DFT results

[HSE06 hybrid DFT] W₂TaTi (010) (Imm2), film thickness 6.8 Å: workfunction = 4.87 eV